- CdHgS2 in C2, +2.4% biaxial strain in the (010) plane: DFT-PBEsol (remark: without LO-TO splitting) top zone-centre optical mode 318 cm⁻¹